{"compound": "splitting of Al(CH3)3Br* into co-products Al(CH3)2Br* and CH3* on the (321) face of molybdenum", "method": "harmonic transition-state theory on optB88-vdW//rev-vdW-DF2", "remark": "the same calculation in rev-vdW-DF2 missed its lab check on barriers; the saddle is mainly another motion than the bond's breaking", "log10 kf(200 °C) in s⁻¹": 10.3, "log10 kf(300 °C) in s⁻¹": 10.7, "log10 kf(400 °C) in s⁻¹": 11.0, "log₁₀(k_−1/s⁻¹), reverse step, per site with θ = 1 for each reacting adsorbate, T = 300 °C": -0.6}
{"compound": "the reaction SiClF3* → SiClF2* + F* on Ni/Si-terminated NiSi(111)", "method": "optB88-vdW//rev-vdW-DF2", "remark": "not checked against measurements", "reaction energy with each species adsorbed separately [eV]": -1.12}
{"compound": "a-InGaO (In:Ga = 1:1)", "system": "Ga atom (bonded to 5 O; 3.74 Å from the defect) at interstitial H (charge -1; as H on metal; nearest metals Ga at 1.6 Å, Ga at 2.0 Å, Ga at 2.8 Å, In at 3.2 Å and In at 3.2 Å)", "method": "r²SCAN", "remark": "not checked against measurements; a learned potential made the glass; usually not the lowest form at this charge; without the cell's charged background, about 0.2 eV higher per unit of positive charge; with the core hole its sign may differ", "initial-state Ga 1s core-level shift (CLS) from the mean Ga binding energy in the defect-free film [eV]": 0.06, "defect-induced initial-state shift in the Ga 1s binding energy of the same atom [eV]": -0.07}
{"compound": "4H-carborundum", "system": "Fe_i defect, total magnetic moment 3 μB for q = +1 and 2 μB for q = 0, metastable configuration at q = 0", "method": "DD-r2SCAN", "remark": "such values missed their lab check", "structural relaxation energy of the q = +1 state from the atomic positions of the q = 0 state [eV]": 0.46, "Huang–Rhys factor in charge state +1, starting from the geometry of charge state 0": 8.8, "effective phonon energy at charge +1, +1/0 configuration coordinate [meV]": 46, "structural relaxation energy of the q = 0 state from the atomic positions of the q = +1 state [eV]": 0.37, "Huang–Rhys factor in charge state 0, starting from the geometry of charge state +1": 7.3, "effective phonon energy at charge 0, +1/0 configuration coordinate [meV]": 42}